Calculated properties

At the r2SCAN + SOC + Boltzmann transport with a constant mean free path level, cubic perovskite SrNbO$_{3}$ (space group Pm$\bar{3}$m) (cell and coordinates from the r²SCAN meta-GGA) (remark: the same calculation in r2SCAN missed its lab check) shows an ordinary low-field Hall coefficient R$_{H}$ at 295 K (negative for electrons) of -3.09 ×10⁻¹⁰ m³/C. According to HSE06, iron incorporated on the silicon sublattice in beta-Si$_{3}$N$_{4}$ (space group P6$_{3}$/m) (charge -1, spin 5/2, about Cs symmetry, nucleus: Si with 4 N at 1.68 to 1.75 Å, 3.05 Å from the atom with the most spin, mean of 2 alike) (remark: the isotropic part lacks core polarization) has a ²⁹Si Fermi contact term of -3.07 MHz and an anisotropic HF interaction constant b for ²⁹Si (defined by A∥ = a + 2b) of -0.58 MHz. According to r2SCAN, a Si dangling bond (backed by three Si, a centre of the Pb family) near the interface of HfO$_{2}$ over a SiO$_{2}$ interfacial layer on Si(110) (0.7 Å into the Si from interface 1, the upper (110) face of Si against SiO2, total charge 0, reaction: Si• + H2 → Si-H + H) (remark: one path at one site in one model; the end was held apart, and is no minimum; a doubtful saddle; no saddle lies above both ends; the same calculation in HSE06 missed its lab check) has an E$_{a}$,rev of 0.00 eV. At the LAK on r2SCAN geometries level, an O atom (bonded to 3 Ga; 2.94 Å from the defect) at an O vacancy (charge 0; the missing O was bonded to 3 Ga; nearest metals Ga at 1.6 Å, Ga at 1.6 Å, Ga at 1.9 Å, Ga at 3.4 Å and Ga at 3.5 Å) in Ga$_{2}$O$_{3}$ (amorphous) (remark: such values missed their lab check; a learned potential made the glass; the sign means little, as η is near 1) shows a ¹⁷O C_Q of 3.98 MHz. At the ωB97X-D3(BJ) level, the reactant complex of the gas-phase reaction Hf(CH3O)3Cp + SiF(OH)(OSiH3)2 → Hf(OSiF(OSiH3)2)(CH3O)2Cp + CH3OH (singlet; second reactant: a molecular model of a silanol beside a fluoride; surface modeled: silica) shows a relative entropy at 298 K and 1 bar (vs. separated reactants) of -263.2 J/(mol K) and a Σq_Hirshfeld (atoms of reactant 1) of 0.00 e. According to transition-state theory on optB88-vdW//r2SCAN+rVV10, the reaction MoCl5 → MoCl4* + Cl* at a full inhibitor layer of trimethylamine (bound by NMe3 → C3H8N* + ½ H2; 3.4 per nm²), less one molecule per cell, on bare W(110) (1.48 nm² cell, gas at 10 Pa) (remark: not checked against measurements; an unconfirmed saddle; with estimated vibrations) has a lg of the reactive collision probability at the surface at 400 °C of 0.0. At the r2SCAN+rVV10 level, orthorhombic HfO$_{2}$ (Pbcn, nonpolar) with cation substitution levels of 6.25% Al and 3.12% Ce and a compensating O-site vacancy fraction of 1.56% (unstressed, disorder represented by a single Hf$_{29}$Al$_{2}$CeO$_{63}$ quasirandom cell) (remark: not checked against measurements) shows a shortest lattice parameter of the pseudocubic cell of 4.951 Å, an intermediate pseudo-cubic cell parameter of 5.152 Å and a maximum pseudocubic lattice parameter of 5.592 Å. According to ωB97M-V//ωB97X-D3(BJ), the gas-phase dissociative electron attachment e⁻ + Mg(EtCp)2 → Mg(EtCp) + EtCp⁻ (remark: not checked against measurements) has a thermochemical reaction threshold ΔE(0 K) of 1.85 eV. At the r2SCAN with HSE06 band edges level, germanium incorporated on the lead sublattice in tetragonal PbTiO$_{3}$ (space group P4mm) (remark: a charge may not be stable; such peaks were too low in GaN) shows a peak photon energy emitted if electron capture by the +1 charge state is radiative of 0.84 eV. According to transition-state theory on ωB97M(2)//PBE0-D3(BJ), the gas-phase reaction SiMe(OMe)3 + NH3 → SiMe(NH2)(OMe)2 + MeOH (remark: not checked against measurements; the barrier from the reactants' complex may be much higher) has a log10 k$_{eff}$ (s⁻¹) per molecule at 100 Pa co-reactant pressure and 200 °C of -12.8, a log10 k$_{eff}$ (s⁻¹) per molecule at 100 Pa co-reactant pressure and 300 °C of -10.2 and a log10 k$_{eff}$ (s⁻¹) per molecule at 100 Pa co-reactant pressure and 400 °C of -8.4. According to CCSD(T) with measured sublimation enthalpies, the reaction Rh(C2H4)2(acac)(g) + 43/2 O3(g) → Rh(s) + 7 CO2(g) + 2 CO(g) + 43/2 O2(g) + 15/2 H2O(g) (acac: acetylacetonate) has a 298 K reaction enthalpy of -79.32 eV. According to LAK + Landauer transport, the Σ5 (110)/(7-10)[001] asymmetric tilt grain boundary in fcc Cu (remark: the same calculation in r2SCAN missed its lab check) has a specific resistance (resistance × area) of 0.215 fΩ m², an average reflection probability R for electrons incident from the (110) grain of 21.6 %, an average reflection probability R for electrons incident from the (7$\bar{1}$0) grain of 17.9 % and a Landauer conductance per unit cross-sectional area of 0.9180 ×10¹⁵ S/m². According to HSE06 on r2SCAN geometries, an In atom (bonded to 5 O; 3.88 Å from the defect) at an O vacancy holding two H (charge +2; as one H on metal and a hydroxyl; the missing O was bonded to 3 In; nearest metals In at 1.8 Å, In at 2.3 Å, In at 2.3 Å, In at 3.2 Å and In at 3.6 Å) in amorphous 10:1:1 indium-gallium-zinc oxide (remark: such values missed their lab check, which had only other elements; a learned potential made the glass) has a C_Q(¹¹⁵In) of 181 MHz. According to rev-vdW-DF2 on r2SCAN+rVV10 geometries, the reaction Si-O + CH3OH → Si-OCH3 + H-O of one molecule with one Si-O bond in amorphous SiO2 (lowest found in a search over such bonds) (remark: the same calculation in r2SCAN+rVV10 missed its lab check on reaction energies; a learned potential made the glass) has an overall reaction energy from the free gas molecule and guest-free glass to the product (negative if downhill) of -0.86 eV. According to harmonic transition-state theory on rev-vdW-DF2, SiHF* → SiH* + F* on the Si-terminated NbSi$_{2}$(10$\bar{1}$2) surface (remark: this method missed its lab check on barriers; the surface itself rearranges) has a base-10 logarithm of the forward reaction rate constant in s⁻¹ at 200 °C of 5.5, a base-10 logarithm of the forward reaction rate constant in s⁻¹ at 300 °C of 6.8, a base-10 logarithm of the forward reaction rate constant in s⁻¹ at 400 °C of 7.7 and a log10 of the reverse rate constant in s⁻¹ at 300 °C, per site at unit coverages of 6.1. At the PBEsol on HSE06 geometries level, an interstitial hydrogen atom in polar orthorhombic HfO$_{2}$ (space group Pca2$_{1}$) (charge 0, spin 1/2, about C1 symmetry, nucleus: Hf with 7 O at 2.05 to 2.22 Å, 4.6 Å from the atom with the most spin) (remark: hardly checked against measurements for such a metal; this charge is never the stable one; the electron may be partly the host's own; the orbital term is left out, and may be large; the isotropic part lacks core polarization) shows an isotropic component of the ¹⁷⁷Hf hyperfine tensor of 30.9 MHz and a dipolar ¹⁷⁷Hf hyperfine coupling constant T (A∥ = a$_{iso}$ + 2T) of 1.08 MHz. According to ωB97M-V/SMD//B3LYP-D4 with no outer waters, the aqueous complexation reaction [In(H$_{2}$O)$_{6}$]³⁺ + C$_{4}$H$_{4}$O$_{4}$²⁻ = [In(C$_{4}$H$_{5}$O$_{4}$)(OH)(H$_{2}$O)$_{4}$]⁺ + H$_{2}$O (ligand, in any protonation state: succinate) (remark: this method missed its lab check; the method's mean absolute error on like measurements is 8.1 log units) has a log10 K$_{assoc}$ at T = 25 °C of 19.4 and a Δ$_{r}$G⦵(25 °C) of -110.9 kJ mol⁻¹. According to HSE06 ΔSCF on r2SCAN geometries, a Ga atom (with a share of the trapped electrons; neighbours O at 1.85, 1.89 and 1.92 Å; nearest metal Ga at 2.51 Å; 1.54 Å from the defect) at an O vacancy (charge 0; the missing O was bonded to 1 In and 2 Ga; nearest metals Ga at 1.5 Å, Ga at 1.6 Å, In at 2.7 Å, Zn at 3.3 Å and In at 3.5 Å) in amorphous 1:3:2 indium-gallium-zinc oxide (remark: not checked against measurements; a learned potential made the glass) has an E$_{B}$(Ga 2p) − ⟨E$_{B}$(Ga 2p, defect-free film)⟩ of -0.33 eV. At the a collision-limit estimate on r2SCAN-D4//PBE0-D3(BJ) level, the gas-phase reaction Se(CF3)2 → Se(CF3) + CF3 (remark: not checked against measurements) shows an upper-bound log10 k(p→∞) at 200 °C, with k in s⁻¹ of -8.1, an upper-bound log10 k(p→∞) at 300 °C, with k in s⁻¹ of -3.3 and an upper-bound log10 k(p→∞) at 400 °C, with k in s⁻¹ of 0.1. According to r2SCAN-D4//ωB97X-D3(BJ), the gas-phase dissociative electron attachment e⁻ + NO → N + O⁻ (remark: not checked against measurements) has a thermochemical reaction threshold ΔE(0 K) of 4.97 eV. At the r2SCAN+rVV10 level, the reaction HfCl3* → HfCl2* + Cl* (further dissociation; following HfCl4 → HfCl3* + Cl*; the grafted Hf is bonded to two Ge of the surface) on bare Ge(100), with buckled dimers (p(2×2)) (1.28 nm² cell) (remark: not checked against measurements; other bonds change too) shows an E$_{a}$,rev of 1.30 eV. According to PBE0-D3(BJ)//ωB97X-D3(BJ), dissociative ionization of gaseous CaBr by electron impact to give Ca + Br⁺ + 2 e⁻ (remark: not checked against measurements) has a thermochemical reaction threshold ΔE(0 K) of 15.44 eV. According to r2SCAN, W substituting for Al at the Σ3 (112)[1-10] symmetric tilt grain boundary in CsCl-type NiAl (one solute atom per 0.80 nm²) (remark: not checked against measurements) has a solute binding energy at the most stable site relative to a substitutional site in bulk NiAl, negative if bound of -0.15 eV. At the r2SCAN+rVV10 level, a full inhibitor layer of (dimethylamino)trimethylsilane (bound by SiMe3(NMe2) + H* → SiC3H9* + C2H7N) on Cu$_{2}$O(100) surface bearing 5.6 bridging OH groups per nm², representing the native oxide of copper (2.8 molecules per nm² in a 1.43 nm² surface cell) shows a widest pinhole diameter upon removal of the most weakly adsorbed molecule of 4.7 Å, a van der Waals surface coverage of 0.88, a maximum pinhole diameter of 1.2 Å and a mean h$_{top}$ of the molecules, measured from the surface of 3.3 Å.